## HfF4(100) with one added HfF4 unit, ligand transfer F* + Si(CH3)4 → CH3* + SiF(CH3)3, which hands CH3 to the added Hf atom (originally bonded to 6 F), 1.52 nm² cell
ωB97M-V//r²SCAN+rVV10 results
remark: not checked against measurements
E_ads before reaction (negative = bound): -0.43 eV
energy of reaction between the separated reactants and the separated products: 0.72 eV
reaction energy with products still adsorbed, relative to the separated reactants: -0.32 eV
energy to desorb the gaseous product: 1.04 eV

## Si(100)-(2×1) passivated with one H per dimer atom (two per dimer), etch step (*Ge)(*Si)(*SiH)SiF + HF(g) → (*Ge)(*Si)SiF2 + *SiH2 (HF breaking the Si-Si dimer bond; Ge in place of one of the site's Si neighbours), A = 1.18 nm² per surface cell
RPBE//r²SCAN+rVV10 results
remark: not checked against measurements
E_ads before reaction (negative = bound): -0.06 eV
energy of reaction, separated reactants to product: -0.97 eV

## α-cristobalite SiO2(101) with 4.9 single silanols per nm², reaction W(CO)6 → W(CO)5* + CO (neutral ligand's displacement), 1.63 nm² cell
ωB97M-V//r²SCAN+rVV10 results
remark: not checked against measurements
E_ads before reaction (negative = bound): -0.58 eV
E(separated products) − E(separated reactants): 0.48 eV
energy change from separated reactants to products still adsorbed on the surface: 0.17 eV
desorption energy of the volatile product: 0.31 eV

## hydroxylated wurtzite ZnO(10-10), with 3.0 terminal OH, 3.0 bridging OH and 3.0 H2O per nm², reaction O-H* + ZrCl4 → O-ZrCl3* + HCl (first ligand exchange), 1.34 nm² cell
HSE06-D3(BJ)//r²SCAN+rVV10 results
remark: not checked against measurements; other bonds change too
E_ads before reaction (negative = bound): -2.35 eV
E(separated products) − E(separated reactants): -1.12 eV
energy change from separated reactants to products still adsorbed on the surface: -1.12 eV
desorption energy of the volatile product: 0.01 eV

## MgCl₂(101̄4) surface, ligand transfer Cl* + H(Me2amd) → Me2amd* + HCl (Me2amd = N,N'-dimethylacetamidinate), which hands Me2amd to a top Mg atom (originally bonded to 5 Cl), A = 1.56 nm² per surface cell
r²SCAN+rVV10 results
remark: not checked against measurements
E_ads before reaction (negative = bound): -1.46 eV
reaction energy with products still adsorbed, relative to the separated reactants: 0.38 eV
ΔE (separated reactants → separated products, most stable surface structure found): 0.41 eV

## OH/NH-terminated β-Si₃N₄(0001) (6.0 OH nm⁻², 6.0 NH nm⁻²), reaction O-H* + SiMe3(NMe2) → O-SiMe3* + HNMe2 (first ligand exchange), lateral cell area of 1.50 nm²
rev-vdW-DF2//r²SCAN+rVV10 results
remark: not checked against measurements
E_ads before reaction (negative = bound): -0.90 eV
E(separated products) − E(separated reactants): -0.84 eV
overall reaction energy at the best site found, separated reactants to separated products: -0.94 eV
energy change from separated reactants to products still adsorbed on the surface: -1.73 eV
desorption energy of the volatile product: 0.90 eV

## adsorbate-free amorphous HfO₂, etch step CCl4(g) → CCl3 (near the surface, with no covalent bond to it) + Cl (on 1 Hf), where the CCl3 is held as a cation (CCl4 breaking its C-Cl bond), A = 1.19 nm² per surface cell
RPBE//r²SCAN+rVV10 results
remark: not checked against measurements; one patch of a glass that a learned potential made
E_ads before reaction (negative = bound): 0.28 eV
energy of reaction, separated reactants to product: 0.62 eV

## Ge(100)-(2×1) with H-Ge-Ge-H surface dimers, reaction Ge-H* + Hf(NMe2)4 → Ge-NMe2* + HfH(NMe2)3 (ligand's swap with surface hydrogen), lateral cell area of 1.28 nm²
HSE06-D3(BJ)//r²SCAN+rVV10 results
remark: not checked against measurements
E_ads before reaction (negative = bound): -0.84 eV
E(separated products) − E(separated reactants): 0.85 eV
overall reaction energy at the best site found, separated reactants to separated products: 0.77 eV
energy change from separated reactants to products still adsorbed on the surface: -0.09 eV
desorption energy of the volatile product: 0.94 eV

## clean Si(001)-2×1 with one Ge atom just underneath the site, reaction GeH4(g) → GeH3* + H* (dissociative adsorption) at the two atoms of one dimer (bare Si and bare Si), lateral cell area of 2.36 nm²
rev-vdW-DF2//r²SCAN+rVV10 results
remark: not checked against measurements
E_ads before reaction (negative = bound): -0.41 eV
product energy referenced to the separated reactants: -2.18 eV

## adsorbate-free Al(111), reaction HfCl4 → HfCl3* + Cl* (dissociative adsorption), lateral cell area of 1.10 nm²
r²SCAN+rVV10 results
remark: not checked against measurements
E_ads before reaction (negative = bound): -0.88 eV
product energy referenced to the separated reactants: -0.56 eV

## hydroxylated α-Al₂O₃(0001) with 15.3 bridging OH/nm², reaction O-AlMe2* + O → O-AlMe(CH2)* + OH (hydrogen abstraction by a radical; following O-H* + AlMe3 → O-AlMe2* + CH4; the grafted Al is bonded to one O and one OH of the surface), lateral cell area of 1.37 nm²
r²SCAN+rVV10 results
remark: not checked against measurements
E_ads before reaction (negative = bound): -0.18 eV
E(separated products) − E(separated reactants): -0.33 eV
overall reaction energy at the best site found, separated reactants to separated products: -0.39 eV
energy change from separated reactants to products still adsorbed on the surface: -0.85 eV
desorption energy of the volatile product: 0.52 eV

## hydroxylated monoclinic ZrO2(-111), with 2.3 terminal OH, 2.3 bridging OH and 2.3 H2O per nm², reaction O-H* + Hf(NEtMe)4 → O-Hf(NEtMe)3* + HNEtMe (first ligand exchange), lateral cell area of 1.33 nm²
RPBE//r²SCAN+rVV10 results
remark: not checked against measurements; other bonds change too
E_ads before reaction (negative = bound): 1.10 eV

## GaN (0001̄) surface, 2×2, Ga adatoms, otherwise adsorbate-free, reaction In(CH3)3(g) → In(CH3)2* + CH3* (dissociative adsorption; In(CH3)2 goes to the N rest atom and CH3 to the Ga adatom) at an adatom and the nearest rest atom (bare Ga and bare N), lateral cell area of 1.05 nm²
HSE06-D3(BJ)//r²SCAN+rVV10 results
remark: not checked against measurements
E_ads before reaction (negative = bound): -2.80 eV
product energy referenced to the separated reactants: -3.96 eV

## amorphous AlF3, ligand transfer F* + SiHCl(CH3)2 → Cl* + SiHF(CH3)2, which hands Cl to a top Al atom (originally bonded to 5 F), 1.39 nm² cell
rev-vdW-DF2//r²SCAN+rVV10 results
remark: not checked against measurements; one site of one small amorphous model
E_ads before reaction (negative = bound): -1.01 eV
energy of reaction between the separated reactants and the separated products: -0.04 eV
reaction energy with products still adsorbed, relative to the separated reactants: -0.41 eV
energy to desorb the gaseous product: 0.37 eV

## bare germanium (001) wafer surface, 2×1 reconstructed, reaction GeH4(g) → GeH3* + H* (dissociative adsorption; GeH3 goes to the Sn atom and H to the Ge atom) at neighbouring atoms of two dimers in one row (bare Ge and bare Sn), lateral cell area of 2.56 nm²
RPBE//r²SCAN+rVV10 results
remark: not checked against measurements
E_ads before reaction (negative = bound): 0.20 eV
product energy referenced to the separated reactants: -0.50 eV

## adsorbate-free Cu(111), reaction B2H6 → H* + B2H5* (dissociative adsorption), lateral cell area of 0.88 nm²
rev-vdW-DF2//r²SCAN+rVV10 results
remark: not checked against measurements
E_ads before reaction (negative = bound): -0.11 eV
product energy referenced to the separated reactants: -0.23 eV
best-site reaction energy, separated reactants to product (best of the sites found): -0.27 eV

## amorphous InGaZnO₄ with 6.9 OH/nm², reaction O-H* + Si2Cl6 → O-Si(SiCl3)Cl2* + HCl (first ligand exchange; SiCl3 = trichlorosilyl), lateral cell area of 1.16 nm²
RPBE//r²SCAN+rVV10 results
remark: not checked against measurements; a more strongly bound state lies off this path; one patch of a glass that a learned potential made
E_ads before reaction (negative = bound): 0.74 eV

## amorphous Ta2O5 with 4.7 OH per nm², reaction O-H* + AlMe3 → O-AlMe2* + CH4 (first ligand exchange), 1.27 nm² cell
rev-vdW-DF2//r²SCAN+rVV10 results
remark: not checked against measurements; one patch of a glass that a learned potential made
E_ads before reaction (negative = bound): -1.47 eV
E(separated products) − E(separated reactants): -2.72 eV
overall reaction energy at the best site found, separated reactants to separated products: -3.07 eV
energy change from separated reactants to products still adsorbed on the surface: -2.88 eV
desorption energy of the volatile product: 0.15 eV

## stepped 4H-SiC(0001̄) surface with bilayer steps, H-terminated except at the reaction site, reaction GeH4(g) → GeH3* + H* (dissociative adsorption; GeH3 goes to the C atom and H to the Si atom) at an atom of a step's edge and the lower terrace's nearest (bare Si and bare C), lateral cell area of 2.62 nm²
rev-vdW-DF2//r²SCAN+rVV10 results
remark: not checked against measurements
E_ads before reaction (negative = bound): -0.24 eV
product energy referenced to the separated reactants: -2.58 eV
best-site reaction energy, separated reactants to product (best of the sites found): -3.51 eV

## bare alpha-MoO₃(010), ligand transfer O* + BF3 → O-BF2* + F*, which hands F to a top Mo atom (originally bonded to 6 O), A = 1.29 nm² per surface cell
RPBE//r²SCAN+rVV10 results
remark: not checked against measurements; the slab may be too thin
E_ads before reaction (negative = bound): 0.23 eV

## clean AlN (101̄0), reaction NH3(g) → NH2* + H* (dissociative adsorption; NH2 goes to the Al atom and H to the N atom) at two top atoms that surface each other across a trough (bare Al and bare N), lateral cell area of 1.23 nm²
ωB97M-V//r²SCAN+rVV10 results
remark: not checked against measurements
E_ads before reaction (negative = bound): -1.89 eV
product energy referenced to the separated reactants: -2.06 eV